Calculated properties

We ran r²SCAN+SOC on ordered CdTe0.8Se0.2 [P3m1] (remark: The undoped crystal's own electrons and holes change the coefficient by 10 μV/K or more up to 10¹⁹ per cm³ at 900 K, and the second set's often at heavier doping and lower temperature too. Those values hang on the gap, and on giving electrons and holes the same relaxation time. r2SCAN usually makes a gap too narrow. HSE06 gives these bands a gap of 0.89 eV) and found that its σ_a/τ (undoped, 300 K) is 1.7e-05 ×10¹⁸ per Ω m s, its σ_a/τ (undoped, 600 K) is 0.0098 ×10¹⁸ per Ω m s and its σ_a/τ (undoped, 900 K) is 0.11 ×10¹⁸ per Ω m s.

We ran r²SCAN+SOC on Mg2NiH4 [C2/c] and found that its conductivity-to-relaxation-time ratio (undoped, most conductive direction, 900 K) is 0.00019 ×10¹⁸ per Ω m s, its undoped electrical conductivity over relaxation time along the second principal axis at 900 K is 0.00016 ×10¹⁸ per Ω m s and its σ_3/τ (undoped, 900 K) is 0.00013 ×10¹⁸ per Ω m s.

When MgSb4Se7 [C2/m] is calculated with HSE06+SOC, the conductivity-to-relaxation-time ratio (undoped, most conductive direction, 300 K) is 1.9e-05 ×10¹⁸ per Ω m s, the conductivity-to-relaxation-time ratio (undoped, most conductive direction, 600 K) is 0.024 ×10¹⁸ per Ω m s, the conductivity-to-relaxation-time ratio (undoped, most conductive direction, 900 K) is 0.35 ×10¹⁸ per Ω m s, the undoped electrical conductivity over relaxation time along the second principal axis at room temperature is 1.2e-05 ×10¹⁸ per Ω m s, the undoped electrical conductivity over relaxation time along the second principal axis at 600 K is 0.013 ×10¹⁸ per Ω m s and the undoped electrical conductivity over relaxation time along the second principal axis at 900 K is 0.18 ×10¹⁸ per Ω m s.

When Ba2AuN [R-3m] is calculated with HSE06+SOC, the σ_a/τ (undoped, 600 K) is 0.0019 ×10¹⁸ per Ω m s, the σ_a/τ (undoped, 900 K) is 0.073 ×10¹⁸ per Ω m s, the intrinsic electrical conductivity in the c direction divided by the relaxation time at 600 K is 0.0015 ×10¹⁸ per Ω m s and the intrinsic electrical conductivity in the c direction divided by the relaxation time at 900 K is 0.053 ×10¹⁸ per Ω m s.